Simulation summary

r2SCAN predicts that the (01-13) surface of MgHfAs2 (P3m1) has an E_surf of 0.83 J/m².

r2SCAN predicts that the (11-20) surface of CuPt-ordered GaAs0.5P0.5 has an E_surf of 0.79 J/m².

r²SCAN+rVV10 gives the (310) surface of GaAl3Sb4 (P-43m) an E_surf of 0.84 J/m².

r²SCAN+rVV10 predicts that the (0 1 0) surface of GaAs (Pnma, orthorhombic) has an E_surf of 0.60 J/m². Experiment gives GaAs (F-43m) a surface energy of 0.76 J/m² (single crystal, (110) face, double cantilever beam).

r2SCAN gives the (2 0 3) surface of TaIr4Si (P21/m, monoclinic) an E_surf of 2.49 J/m².

r²SCAN+rVV10 gives the (201) surface of CaYSi2Te6 (P21) (remark: perhaps lowered by a distortion) an E_surf of 0.42 J/m².

r²SCAN+rVV10 gives the (2-1-13) surface of PtSnI6 (R-3, rhombohedral) an E_surf of 0.30 J/m².

r2SCAN gives the (0 0 1) surface of Ca4EuO(BO3)3 (Cm, monoclinic) an E_surf of 1.03 J/m².

r2SCAN gives the (110) surface of Y3GaO6 (Cmc21) an E_surf of 1.12 J/m².

r2SCAN gives the (1 0 0) surface of Rh5IrSe8 (P2, monoclinic) an E_surf of 0.61 J/m².

r2SCAN gives the (101) surface of SnP (I4mm) an E_surf of 0.35 J/m².

r2SCAN gives the (2 0 1) surface of RbHf2S4 (P21/m, monoclinic) an E_surf of 0.40 J/m².

r2SCAN gives the (3 3 1) surface of Ac2Te2O7 (Fd-3m, cubic) an E_surf of 0.20 J/m².

r2SCAN gives the (1 0 -2) surface of Hf5Ta3N12 (Pm, monoclinic) an E_surf of 1.39 J/m².

PBEsol gives the (131) surface of Ta3NbSi2 (Cmmm) an E_surf of 2.76 J/m².

r2SCAN gives the (1 0 0) surface of Ta3O2 (P4/mmm, tetragonal) an E_surf of 1.56 J/m².